vdW-DF3-opt1 run on CaCdO2 [P4/mmm, No. 123] finished: V/N = 13.2 Å^3/atom